{"formula": "gaseous [Ca(NH2)2]2", "xc": "PBE0-D3(BJ)", "shortest Ca-N distance (centre to ligand) [Å]": 2.193, "longest Ca-N distance (centre to ligand) [Å]": 2.506, "intrinsic atomic orbital charge on the central Ca [e]": 1.75, "Bader charge on the central Ca [e]": 1.58, "distance between the two central atoms [Å]": 3.047}